Task: estimate the HSE06 result for monoclinic Zr5Ru6Al (No. 12).
Answer: near-Fermi-level density of states (DOS, window half-width ≈ 0.4 eV) 0.197 states/eV per atom

Task: estimate the HSE06 result for Sc4BiTe3 (Pmm2).
Answer: near-Fermi-level density of states (DOS, window half-width ≈ 0.4 eV) 0.431 states/eV per atom

Q: What does HSE06 give for Te substituting for Sb in Ag2GeSbS4 (Pmn21) (1 in 4)?
A: The near-Fermi-level density of states (DOS, window half-width ≈ 0.4 eV) is 0.097 states/eV per atom.

Q: What does PBEsol give for hexagonal CaFe2Ni3 (No. 191)?
A: The near-Fermi-level density of states (DOS, window half-width ≈ 0.4 eV) is 0.807 states/eV per atom, the spin polarization P close to the Fermi level is -58.63 % and the max. atomic spin moment ms is 2.700 μ_B.

Q: What does r2SCAN give for orthorhombic La4PtPd3 (No. 25)?
A: The near-Fermi-level density of states (DOS, window half-width ≈ 0.4 eV) is 0.737 states/eV per atom.

Task: estimate the r2SCAN+D3(BJ) result for Pd_Cd⁰ in orthorhombic CaPdCd (No. 62) (24 atoms per supercell).
Answer: near-Fermi-level density of states (DOS, window half-width ≈ 0.4 eV) 0.379 states/eV per atom

Task: estimate the vdW-DF-cx result for orthorhombic Ta5WMo6 (No. 71).
Answer: near-Fermi-level density of states (DOS, window half-width ≈ 0.4 eV) 0.615 states/eV per atom

Q: What does HSE06 give for O_N (site 2 of 2) in trigonal TaCrN (No. 157) (on 1 of 9 sublattice sites)?
A: The near-Fermi-level density of states (DOS, window half-width ≈ 0.4 eV) is 0.373 states/eV per atom.

Task: estimate the PBEsol result for V_Pd⁰ in trigonal BaSrPd2Zn2 (No. 164) (24 atoms per supercell).
Answer: near-Fermi-level density of states (DOS, window half-width ≈ 0.4 eV) 0.453 states/eV per atom

Q: What does HSE06 give for Cs_Ba (site 2 of 3) in tetragonal Ba3LaTi4O12 (No. 123) (on 1 of 6 sublattice sites) (remark: doubtful: the cells may differ in a second way, such as a distortion that only some of them made, so their differences needn't come from the stated change)?
A: The near-Fermi-level density of states (DOS, window half-width ≈ 0.4 eV) is 0.135 states/eV per atom.

Q: What does PBEsol give for Zn_Ga (10-fold site) in monoclinic MoGa5 (No. 15) (on 1 of 30 sublattice sites)?
A: The near-Fermi-level density of states (DOS, window half-width ≈ 0.4 eV) is 0.256 states/eV per atom.

Task: estimate the PBEsol result for orthorhombic Ca2TiPt3Si4 (No. 21).
Answer: near-Fermi-level density of states (DOS, window half-width ≈ 0.4 eV) 0.483 states/eV per atom

Q: What does r2SCAN+SOC give for Zn_Co (4-fold site) in cubic Ti4Co7Ge6 (No. 229) (on 1 of 14 sublattice sites)?
A: The near-Fermi-level density of states (DOS, window half-width ≈ 0.4 eV) is 0.691 states/eV per atom.

Q: What does PBEsol give for In_Zn (site 1 of 2) in rhombohedral AgZn2Ga (No. 160) (5.56% In doping)?
A: The near-Fermi-level density of states (DOS, window half-width ≈ 0.4 eV) is 0.280 states/eV per atom.

Task: estimate the MGGAC result for monoclinic LaMoCuAl5 (No. 5).
Answer: near-Fermi-level density of states (DOS, window half-width ≈ 0.4 eV) 0.449 states/eV per atom

Q: What does vdW-DF-cx give for monoclinic In4AlN2As3 (No. 8)?
A: The near-Fermi-level density of states (DOS, window half-width ≈ 0.4 eV) is 0.121 states/eV per atom.

Task: estimate the PBEsol result for Cr substituting for Nb in NbW7 (P4/mmm) (1 in 4).
Answer: near-Fermi-level density of states (DOS, window half-width ≈ 0.4 eV) 0.453 states/eV per atom

Q: What does HSE06 give for tetragonal Cr2FeGaN (No. 123)?
A: The near-Fermi-level density of states (DOS, window half-width ≈ 0.4 eV) is 0.323 states/eV per atom, the spin polarization P close to the Fermi level is 22.93 % and the max. atomic spin moment ms is 2.958 μ_B.

Task: estimate the HSEsol result for Hg_Al in Heusler MnFe2Al (No. 225) (on 1 of 8 sublattice sites) (remark: not the ground state).
Answer: near-Fermi-level density of states (DOS, window half-width ≈ 0.4 eV) 0.460 states/eV per atom, spin polarization P close to the Fermi level -42.55 %, total spin moment ms of the cell 65.8 μ_B and max. atomic spin moment ms 3.067 μ_B

Task: estimate the r2SCAN+rVV10 result for Hf2Ni2Sn (P42/mnm).
Answer: near-Fermi-level density of states (DOS, window half-width ≈ 0.4 eV) 0.420 states/eV per atom

Q: What does PBEsol give for monoclinic Sc4Rh2CoPd (No. 12)?
A: The near-Fermi-level density of states (DOS, window half-width ≈ 0.4 eV) is 0.577 states/eV per atom.

Q: What does r2SCAN+rVV10 give for Pd_Au in auricupride (AuCu3) (on 1 of 8 sublattice sites)?
A: The near-Fermi-level density of states (DOS, window half-width ≈ 0.4 eV) is 0.266 states/eV per atom.

Task: estimate the r2SCAN result for V_Ir⁰ in tetragonal Zr2Ir (No. 140) (24 atoms per supercell).
Answer: near-Fermi-level density of states (DOS, window half-width ≈ 0.4 eV) 1.086 states/eV per atom

Q: What does r2SCAN give for Cr_Fe (next to 8 Fe) in cubic Mn7Fe9 (No. 221) (on 1 of 18 sublattice sites) (remark: doubtful)?
A: The near-Fermi-level density of states (DOS, window half-width ≈ 0.4 eV) is 0.981 states/eV per atom, the spin polarization P close to the Fermi level is 38.48 %, the total spin moment ms of the cell is 55.08 μ_B and the max. atomic spin moment ms is 2.476 μ_B.